First-principles data

When rhombohedral KBi2Te4 (R-3m, rhombohedral) is calculated with r²SCAN, the net spin moment is 0.00 μ_B/atom.
When orthorhombic KBi2CuS4 (Cmc21, orthorhombic) (element: Cu, temperature: 600, vacancies: 0) is calculated with PET-MAD corrected by r2SCAN, by classical dynamics (remark: an upper limit), the log₁₀ D*_Cu (600 K, perfect crystal, value or upper limit) is -8.00 log₁₀ of cm²/s and the log10 partial ionic conductivity of copper at 600 K with no defects introduced (DFT-corrected force-field MD, value or upper bound) is -3.83 S/cm.
When the (11-22) surface of Ba3MgSe2S3 (P63/mcm) is calculated with r2SCAN+rVV10, the γ_surf is 0.52 J/m².
We ran r2SCAN+rVV10 on KBeAs (P4/nmm) and found that its net spin moment is 0.00 μ_B/atom.
We ran r2SCAN+rVV10 on a (11-20)-oriented surface of hexagonal BaSi2 (P6/mmm, hexagonal) and found that its electron work function is 2.95 eV.
We ran GGA-PBE on cubic ThPo (Pm-3m, cubic) and found that its formation enthalpy is -0.76 eV/atom.
When monoclinic NbWO5Br (P21, monoclinic) is calculated with r²SCAN, the mean atomic volume is 16.9 Å³/atom.
We ran r²SCAN on hexagonal RaPtSi (P-6m2, hexagonal) and found that its formation enthalpy is -0.76 eV/atom.
We ran r²SCAN on rhombohedral LuCu4Be (R3m, rhombohedral) and found that its formation enthalpy is -0.20 eV/atom.
When a (0001)-oriented surface of rhombohedral Cs2ThB6O12 (R-3, rhombohedral) is calculated with r2SCAN+rVV10, the ionization potential (IP) is 6.09 eV.
We ran r2SCAN+rVV10 on La3InCl3 (Pm-3m) and found that its net spin moment is 0.00 μ_B/atom.
We ran r2SCAN+rVV10 on tetragonal CsPt2Zn2 (I4/mmm, tetragonal) and found that its mean atomic volume is 21.1 Å³/atom.
When Si in Al at 190 °C and +0.7 GPa is calculated with PBEsol barriers and modes in the five-frequency model (remark: positive pressure is hydrostatic tension), the log₁₀ solute diffusivity (cm²/s) is -15.33.
We ran r2SCAN+rVV10 on CrBrCl2 (C2/m) and found that its mean atomic volume is 23.6 Å³/atom.
We ran r²SCAN on a (10-10)-oriented surface of trigonal IrPtSi3 (P-3m1, trigonal) and found that its electron work function is 4.90 eV.
When La2NSe (R-3m) is calculated with r²SCAN, the net spin moment is 0.00 μ_B/atom.